DFT results

formula  theory  result
GeSn (Sn fraction 0.125)/SiGe (Ge fraction 0.25) interface (substrate: Ge(110))  HSE06 with spin–orbit coupling  conduction band offset E_c(Si0.75Ge0.25) − E_c(Ge0.875Sn0.125) -0.117 eV; valence band offset E_v(Ge0.875Sn0.125) − E_v(Si0.75Ge0.25) 0.694 eV; calculated bandgap of Ge0.875Sn0.125 0.266 eV; calculated bandgap of Si0.75Ge0.25 0.843 eV
β-Al0.25In0.25Ga1.5O3/β-AlIn0.25Ga0.75O3 on β-Ga2O3(001)  a dielectric-dependent hybrid with spin–orbit coupling  conduction band offset E_c(β-AlIn0.25Ga0.75O3) − E_c(β-Al0.25In0.25Ga1.5O3) 0.536 eV; calculated bandgap of β-Al0.25In0.25Ga1.5O3 5.04 eV; calculated bandgap of β-AlIn0.25Ga0.75O3 5.71 eV